InGaZnO4 (amorphous), Ga atom (bonded to 4 O; 3.45 Å from the defect) at an O vacancy holding one H (charge -1; as H on metal; the missing O was bonded to 2 Ga and 1 Zn; nearest metals Ga at 1.5 Å, Ga at 1.5 Å, Zn at 2.0 Å, Zn at 3.8 Å and In at 3.8 Å) by LAK on r²SCAN geometries (remark: such values missed their lab check; a learned potential made the glass; metals trap two of the electrons, and in HSE06 such forms are almost never as stable as charge +1) → NQCC C_Q for Ga-71 10.4 MHz